compound	space group	system	method	result
B20 RuGe	P2_13, no. 198	+1.5% axial strain along [001] at fixed cross-section	PBEsol	E_strain 2.217 meV atom⁻¹; uniaxial normal stress (compression negative) 3.800 GPa
GaBPAs	R3m	-1.2% biaxial strain in the (0001) plane	PET-MAD-S 1.6 (machine-learned potential)	E_strain 3.628 meV atom⁻¹; mean biaxial stress (tension positive) -2.971 GPa
SnSb2O6	C2/c, no. 15	-2.4% equibiaxial strain in (001)	MACE-MPA-0 (machine-learned potential)	E_strain 8.756 meV atom⁻¹; mean biaxial stress (tension positive) -4.445 GPa
antiperovskite Ba3SnO	-	+3% equibiaxial strain in (001)	PET-MAD-S 1.6 (machine-learned potential)	E_strain 13.92 meV atom⁻¹; mean biaxial stress (tension positive) 2.159 GPa
zircon-type scandium vanadate	-	-3% equibiaxial strain in (110)	MACE-MPA-0 (machine-learned potential)	E_strain 15.45 meV atom⁻¹; mean biaxial stress (tension positive) -6.908 GPa
barium metaniobate	Pmma, no. 51	+1.6% (010) biaxial strain, out-of-plane dimension fixed	PBEsol	E_strain 6.222 meV atom⁻¹; mean biaxial stress (tension positive) 4.772 GPa
Ge2Te5	C2/m, no. 12	strained +3.6% in shear between [100] and [010]	vdW-DF-C09	E_strain 2.700 meV atom⁻¹; tangential stress 0.757 GPa
β-cristobalite silicon dioxide	I-42d, no. 122	+2.4% (100) biaxial strain, out-of-plane dimension fixed	PBEsol	E_strain 4.735 meV atom⁻¹; mean biaxial stress (tension positive) 2.318 GPa
L12 TiPd3	Pm-3m	-1.2% biaxial strain in the (111) plane	PBEsol	E_strain 5.910 meV atom⁻¹; mean biaxial stress (tension positive) -5.454 GPa
intermetallic Cu6Sn	R-3m, no. 166	+2.25% (10-10) biaxial strain, out-of-plane dimension fixed	GFN1-xTB (tight binding)	E_strain 9.054 meV atom⁻¹; mean biaxial stress (tension positive) 4.103 GPa
Si7Ge2Sn5	R3m	-0.8% biaxial strain in the (10-10) plane	PBEsol	E_strain 1.459 meV atom⁻¹; mean biaxial stress (tension positive) -1.097 GPa
NiIn4Ag	P4/mmm	+1.5% biaxial strain in the (001) plane, other dimensions held	MACE-MPA-0 (machine-learned potential)	E_strain 3.377 meV atom⁻¹; mean biaxial stress (tension positive) 1.615 GPa
WMoO6	-	sheet, +1% biaxial strain in its plane	PBEsol	E_strain 2.055 meV atom⁻¹; mean in-plane 2D stress (positive = tensile) 2.144 N/m
Zr3In2S6	C2/m	-2.25% biaxial strain in the (010) plane	PET-OMAD-S (machine-learned potential)	E_strain 6.920 meV atom⁻¹; mean biaxial stress (tension positive) -2.265 GPa
CaZnSiGeN4	I-4	+2% biaxial strain in the (001) plane	r2SCAN	E_strain 3.700 meV atom⁻¹; mean biaxial stress (tension positive) 2.483 GPa
Al6N2P3As	P3m1, no. 156	+2% equibiaxial strain in (0001)	LDA	E_strain 7.906 meV atom⁻¹; mean biaxial stress (tension positive) 3.678 GPa